First-principles data

According to DFT (r2SCAN), Cs2AlH3 (P63mc) has a density ρ of 3.00 g/cm3, an energy relative to the most stable decomposition products of 24 meV/atom and an energy of cohesion of 2.24 eV atom⁻¹.
According to r2SCAN+rVV10, KScSe2 (P-3m1) has a density ρ of 3.87 g/cm3 and an energy of cohesion of 4.50 eV atom⁻¹.
At the DFT (r2SCAN) level, Th3P4 (trithorium tetraphosphide) (I-43d) shows a density ρ of 8.35 g/cm3, an energy relative to the most stable decomposition products of -97 meV/atom and an energy of cohesion of 6.11 eV atom⁻¹. Experiment gives it a density of 8.59 g/cm³ (given as specific gravity).
According to DFT-PBE, LiLa4CuO8 (Cmmm) has a density ρ of 6.12 g/cm3 and an energy of cohesion of 6.12 eV atom⁻¹.
According to DFT-PBE, Cd2AuI7 (I212121) has a density ρ of 1.33 g/cm3, an energy relative to the most stable decomposition products of 27 meV/atom and an energy of cohesion of 1.75 eV atom⁻¹.
According to DFT-PBE, BaLa2ZnS5 (I4/mcm) has a density ρ of 4.83 g/cm3, an energy relative to the most stable decomposition products of 4 meV/atom and an energy of cohesion of 4.87 eV atom⁻¹.
At the DFT (r2SCAN) level, RaZn2As2 (I4/mmm) shows a density ρ of 7.02 g/cm3, an energy relative to the most stable decomposition products of 7 meV/atom and an energy of cohesion of 2.80 eV atom⁻¹.
According to r2SCAN+U, LuFe2O4 (Cm) has a density ρ of 6.75 g/cm3, an energy relative to the most stable decomposition products of 40 meV/atom and a total density of states (TDOS) at E_F of 0.08 per eV per atom.
At the DFT-PBE level, Rb2PtAs2 (Cmmm) shows a density ρ of 5.39 g/cm3, an energy relative to the most stable decomposition products of 72 meV/atom, an energy of cohesion of 3.03 eV atom⁻¹ and a total density of states (TDOS) at E_F of 0.95 per eV per atom.
At the r2SCAN+rVV10 level, InTeBr (P21/c) shows a density ρ of 5.14 g/cm3, an energy relative to the most stable decomposition products of -10 meV/atom and an energy of cohesion of 2.90 eV atom⁻¹.
According to r2SCAN+rVV10, RhI2Br (C2/m) has a density ρ of 5.92 g/cm3, an energy relative to the most stable decomposition products of 4 meV/atom and an energy of cohesion of 2.97 eV atom⁻¹.
At the r2SCAN+U level, MgVO3 (I41/amd) shows a density ρ of 2.95 g/cm3 and an energy relative to the most stable decomposition products of -1 meV/atom.
At the DFT (r2SCAN) level, Li4Mg3Hg (R3m) shows a density ρ of 3.28 g/cm3, an energy relative to the most stable decomposition products of 22 meV/atom, an energy of cohesion of 1.64 eV atom⁻¹ and a total density of states (TDOS) at E_F of 0.34 per eV per atom.
At the DFT (r2SCAN) level, Ba2TiReO6 (R-3m) shows a density ρ of 7.31 g/cm3, an energy relative to the most stable decomposition products of 61 meV/atom and an energy of cohesion of 6.15 eV atom⁻¹.
At the DFT (r2SCAN) level, K2LaIO6 (P63/mmc) shows a density ρ of 4.72 g/cm3 and an energy of cohesion of 4.13 eV atom⁻¹.
At the r2SCAN+rVV10 level, Ba2HfTiS6 (Cm) shows a density ρ of 4.78 g/cm3, an energy relative to the most stable decomposition products of 36 meV/atom and an energy of cohesion of 5.49 eV atom⁻¹.